DFT results

crystal  symmetry  case  theory  calculated fundamental gap including spin–orbit effects [eV]
GeSe0.219S1.781  I-42d  random alloy  HSE  3.23